With transition-state theory on HSE06-D3(BJ)//r2SCAN+rVV10, we obtain for the reaction OH* + CF3C2H4SH → C3H4F3S* + H2O on amorphous HfO2 film surface with an areal OH density of 6.7/nm² (1.19 nm² surface unit cell, gas-phase pressure of 10 Pa) (remark: r2SCAN+rVV10 missed its lab check on sticking probabilities; one patch of a glass that a learned potential made; with estimated vibrations) a log10 of the rate constant from the adsorbed state in s⁻¹ at 250 °C of 12.8.
Calculations on the reaction Ta(N(CH3)2)5* + H* → Ta(N(CH3)2)4* + HN(CH3)2* on Al-terminated Al3Ta(110) with r2SCAN+rVV10//rev-vdW-DF2 (remark: the same calculation in rev-vdW-DF2 missed its lab check; the saddle is only one stage's, and another may be higher; a lower minimum lies just before the saddle; DFT didn't follow the whole path) yield an E_act vs. separately adsorbed reactants of 0.79 eV.
Calculations on dissociation of adsorbed CH3Br into CH3* and Br* on Si-terminated TaSi2(10-12) with harmonic transition-state theory on RPBE//rev-vdW-DF2 yield a log10 kb (s⁻¹ per site, unit coverages) at 300 °C of -8.9 and a log10 of the reaction probability per gas-surface collision at 300 °C of -13.0.
With RPBE on rescaled r2SCAN geometries, we obtain for a freestanding 1.78 nm (110) film of Mo (Im-3m) (thickness: 8 atomic layers, top-side adsorbate: ordered F at 7.1 atoms/nm², temperature: 300 K, transport direction: [001]) (remark: not checked against measurements) a ballistic conductance per unit width of 24.3 G₀/nm, a G_ballistic/A of 1.05 ×10¹⁵ S/m², a per-area ballistic conductance ratio (G/A)/(G/A)_bulk of 0.840, a σ/σ_bulk (same constant τ) of 0.665 and a ballistic conductance normalized to the clean-film value in the same crystallographic direction of 0.778.
With DFT (r2SCAN), we obtain for an O atom (bonded to 2 Ga and 1 Zn; 3.25 Å from the defect) at interstitial H (charge -1; as a hydroxyl; nearest metals Zn at 2.5 Å, Ga at 2.6 Å, Zn at 2.6 Å, Zn at 2.6 Å and Zn at 2.6 Å) in a-GaZnO (Ga:Zn = 1:1) (remark: such values missed their lab check; a learned potential made the glass; it may ionize in a larger cell; metals trap two of the electrons, and in HSE06 such forms are almost never as stable as charge +1; includes a lasting rearrangement of the glass) a ¹⁷O quadrupolar coupling constant C_Q of 4.56 MHz and an EFG asymmetry parameter η of 0.34.
Calculations on polar orthorhombic (space group No. 29) ZrO2 co-substituted with Gd (12.5% of cation sites) and Si (6.25% of cation sites) plus compensating O-site vacancies (3.12% of O sites) (σ = 0, Zr26Gd4Si2O62 SQS (one configuration), monodomain, direction 1 = longest axis, direction 3 = +P defined from the fluorite structure) with r2SCAN+rVV10 (remark: not checked against measurements; the polar phase is strongly distorted) yield an elastic stiffness coefficient c44 (Voigt notation) of 58 GPa, an elastic stiffness coefficient c55 (Voigt notation) of 58 GPa and an elastic stiffness coefficient c66 (Voigt notation) of 84 GPa.
With r2SCAN+rVV10, we obtain for atomic O adsorbed on amorphous SiO2 with 4.1 Si-CH3 per nm² (coverage of 0.69 nm⁻²) (remark: not checked against measurements; one small patch, and a learned potential made the glass; at best metastable, as a reacted form is lower in r2SCAN+rVV10; a bond of the surface opens) an electronic adsorption energy ΔE_ads, exothermic negative of -1.71 eV and a binding energy relative to ½ O2 (negative = more stable than ½ O2) of 1.13 eV.
Calculations on a Ta-for-Si substitution in beta-Si3N4 (P6_3/m) (charge 0, spin 1/2, about Cs symmetry, nucleus: Si with 4 N at 1.69 to 1.77 Å, 2.97 Å from the atom with the most spin) with PBEsol on HSE06 geometries yield a net unpaired spin inside the atomic Voronoi polyhedron of 0.014 electrons.
With ωB97M-V/SMD//B3LYP-D4, we obtain for the aqueous cleavage of the Si-O bond of Si((CH2)3NH2)(OH)2-OSiH3 (a cluster model of a low-k film or a silane's monolayer) by water (neat H₂O, associative path, 3 added explicit H₂O) (remark: this method missed its lab check) a ΔE‡_elec(gas) contribution to ΔG‡ (25 °C) of -29.3 kJ/mol, a contribution of implicit solvation to the free energy of activation at 25 °C of 32.2 kJ/mol, a ΔZPE term of the free-energy barrier ΔG‡ at 25 °C of 12.5 kJ/mol, a thermal enthalpy component of the free energy barrier at 25 °C of -2.2 kJ/mol and a −TΔS contribution to ΔG‡ at 25 °C of 51.4 kJ/mol.
With rev-vdW-DF2, we obtain for Ga in place of one Co atom in the top plane of the ferromagnetic Co(0001) surface a vertical offset of Ga above the highest atoms of the clean substrate of 0.35 Å, a shift of Ga from its lattice site of 0.35 Å, a minimum Ga–Co interatomic distance of 2.52 Å, a Bader charge of the gallium atom of 0.14 e, a change in the slab's magnetic moment of -2.6 μB and a maximum host-atom displacement of 0.03 Å.
With HSE06-D3//r2SCAN+rVV10, we obtain for SOCl2 on clean Si(100)-p(2×2) with buckled dimers (coverage 0.85 per nm², reacted: split into SO (on Si) and 2 × Cl (on Si), 2 S-Cl bonds opened) (remark: the same calculation in r2SCAN+rVV10 missed its lab check; other products may be lower) a reactive adsorption energy relative to the gas-phase molecule (negative = exothermic) of -6.93 eV.
Calculations on S at the Σ27 (115)[1-10] symmetric tilt grain boundary in fcc Cu (most stable site, one solute atom per 1.00 nm²) with DFT (r2SCAN) yield a nearest Cu neighbor distance of the S solute of 2.47 Å, a q_Bader of the S solute of -0.75 e and a site volume of the S solute from Voronoi tessellation of 11.8 Å3.